| formula | case | functional | result |
|---|---|---|---|
| gaseous SnCl2I | name: dichloroiodotin | ωB97X-D3(BJ) | central atom–ligand distance d(Sn–Cl) 2.321 Å; interatomic distance d(Sn-I) 2.643 Å; Cl-Sn-Cl bond angle 105 deg; angle subtended at Sn by Cl and I 109 deg |
| gaseous SnCl(OH)3⁻ | doublet, anion of: chlorotrihydroxotin | ωB97X-D3(BJ) | interatomic distance d(Sn-Cl) 2.628 Å; shortest centre–ligand Sn–O bond distance 2.007 Å; longest Sn–O distance from the central atom to a ligand 2.038 Å; smallest ∠(Cl–Sn–O) 89 deg; largest ∠Cl–Sn–O 171 deg; smallest ∠(O–Sn–O) 91 deg |